DFT results

| crystal | system | functional | remark | result |
|---|---|---|---|---|
| SiH2Cl–Cl bond-breaking step SiH2Cl2* → SiH2Cl* + Cl* on Si-terminated t-WSi2(112) with 4.0 N(CH3)2 nm⁻² preadsorbed | surface cell area 1.24 nm² | harmonic transition-state theory on optB88-vdW//rev-vdW-DF2 | the same calculation in rev-vdW-DF2 missed its lab check on clean surfaces' barriers; the barrier may be too high, as the path starts above the reactants' lowest state | log10 of the forward rate constant in s⁻¹ (200 °C) -0.2; log10 of the forward rate constant in s⁻¹ (300 °C) 1.8; log10 of the forward rate constant in s⁻¹ (400 °C) 3.2; log10 of the backward rate constant in s⁻¹ (300 °C, per site at unit coverages) -3.6; log10 of the reaction probability per collision from the gas (300 °C, if the layer doesn't block it) -10.4 |
| decomposition of adsorbed Ir(cyclo[CCHCHCHCH])(1,5-cyclooctadiene) to adsorbed Ir(1,5-cyclooctadiene) and adsorbed cyclo[CCHCHCHCH] on the (211) surface of iridium | cod: 1,5-cyclooctadiene | harmonic transition-state theory on r2SCAN+rVV10//rev-vdW-DF2 | the same calculation in rev-vdW-DF2 missed its lab check on barriers; an adsorbate's ring lies on the surface, and has nearly left its metal; no saddle, and the path may rise further | log10 of the forward rate constant in s⁻¹ (200 °C) 7.7; log10 of the forward rate constant in s⁻¹ (300 °C) 8.6; log10 of the forward rate constant in s⁻¹ (400 °C) 9.2 |